Simulation summary

Formula, System, Theory, Remark, "log10 of net reaction events per site per second at 150 °C, disregarding competing reactions", "log10 of net reaction events per site per second at 250 °C, disregarding competing reactions", "log10 of net reaction events per site per second at 350 °C, disregarding competing reactions"
bare (0001) face of ruthenium, "reaction [C5H14NSi]* + Cu(hfac)2 → hfac* + [C5H14NSi]Cu(hfac)* (Cu(hfac)2 = bis(hexafluoroacetylacetonato)copper) at a full inhibitor layer of (dimethylamino)trimethylsilane (bound by SiMe3(NMe2) → SiC5H14N* + ½ H2; 1.9 per nm²), 1.57 nm² slab cell, gas phase at 10 Pa", transition-state theory on optB88-vdW//r2SCAN+rVV10, "not checked against measurements; from a constrained structure, not a true saddle; the adsorbed precursor is ionized, so this holds only at about one per cell; the product can fall back, so it assumes a further step that takes 1 s; with estimated vibrations", 2.6, 1.6, -1.3
bare W(110), "reaction MoCp2H2 → C10H11Mo* + H* (by C-H scission; MoCp2H2 = bis(cyclopentadienyl)dihydridomolybdenum) at a full inhibitor layer of butanethiol (bound by BuSH → C4H9S* + ½ H2; 6.1 per nm²), 1.48 nm² cell, gas at 10 Pa", transition-state theory on rev-vdW-DF2//r2SCAN+rVV10, "not checked against measurements; from a constrained structure, not a true saddle; the final products' energy is unknown; with estimated vibrations", -70.4, -57.1, -48.1
"methylated a-SiO2 slab modeling SiOCH, bearing 2.8 Si-CH3 groups and 1.4 OH groups per nm²", "reaction O-H* + Ru(tmm)(CO)3 → O-Ru(CO)3(tmm·H)* (Ru(tmm)(CO)3 = tricarbonyl(trimethylenemethane)ruthenium) at a full inhibitor layer of 1,3-diisopropylimidazol-2-ylidene (bound by IiPr + H* → C9H17N2*; 0.7 per nm²), 1.45 nm² slab cell, gas phase at 10 Pa", transition-state theory on optB88-vdW//r2SCAN+rVV10, "not checked against measurements; one patch of a glass that a learned potential made; the product can fall back, so it assumes a further step that takes 1 s; the slab may have a lower form; with estimated vibrations", -25.0, -22.9, -21.5
a-HfO2 (6.7 OH/nm²), "reaction Hf(NMe2)4 → HfC8H24N4(H)* (in which the surface's O-H bond parts, with what it took from the surface in brackets; Hf(NMe2)4 = tetrakis(dimethylamido)hafnium) at a full inhibitor layer of HCOOH (bound by HCOOH + OH* → CHO2* + H2O; 6.7 per nm²), less one molecule per cell,, 1.19 nm² slab cell, gas phase at 10 Pa", transition-state theory on rev-vdW-DF2//r2SCAN+rVV10, "not checked against measurements; an unconfirmed saddle; one patch of a glass that a learned potential made; the product can fall back, so it assumes a further step that takes 1 s; with estimated vibrations", -12.7, -14.3, -15.3
bare TiN(100) slab, "reaction [C6H5N]H* + Y(MeCp)3 → [C6H5N]Y(MeCp)2* + MeCpH (Y(MeCp)3 = tris(methylcyclopentadienyl)yttrium) at a full inhibitor layer of aniline (bound by aniline → C6H6N* + ½ H2; 4.5 per nm²), 1.78 nm² slab cell, gas phase at 10 Pa", transition-state theory on r2SCAN+rVV10, "not checked against measurements; from a constrained structure, not a true saddle; the final products' energy is unknown; with estimated vibrations", -58.1, -47.2, -39.8